Computed values

Formula  Space group  Case  Functional  Remark  Surface energy per unit area [J m-2]
VPt5Ni6  Immm  (001) surface, 16.9 Å film  HSE06  doubtful: it includes the strain energy of another functional's geometry  2.00
BaPdGe₃  I4mm, no. 107  (100)-oriented surface, d_slab = 9.1 Å  r2SCAN+SOC  -  0.74
AgIn₃  P6̄m2, no. 187  (112̄0)-oriented surface, d_slab = 8.1 Å  r2SCAN  doubtful: the cells may differ in a second way, such as a distortion that only some of them made, so their differences needn't come from the stated change  0.34
Sc5SeS5  P-1  (010) surface, 5.5 Å film  HSE12s  doubtful: it includes the strain energy of another functional's geometry  1.63